DFT results

HSE06 ΔSCF on r2SCAN+rVV10 geometries run on clean (-111) face of ZrO2 in the monoclinic phase, surface Zr atom (bonded to 6 O, and to O of the adsorbate; 1.3 Å below the adsorbate-free surface's top heavy atom; one of 3 alike) beside intact adsorbed Si(OEt)4, surface concentration Γ = 0.75 nm⁻² (remark: its lab check passed, but had no case like this; less sure for a transition metal in a compound) finished: Zr 3d5/2 chemical shift referenced to the substrate's own Zr 3d5/2 line = 0.20 eV
detailed balance with unit sticking on RPBE//rev-vdW-DF2 run on TiCl4 adsorbed on Si/Ti-terminated Ti5Si3(0001) (remark: the same calculation in rev-vdW-DF2 missed its lab check on binding energies; the program warned about an electronic state) finished: log10 of the thermal desorption rate constant k_des in s⁻¹ at 200 °C = 3.1, log10 of the thermal desorption rate constant k_des in s⁻¹ at 300 °C = 5.5, log10 of the thermal desorption rate constant k_des in s⁻¹ at 400 °C = 7.1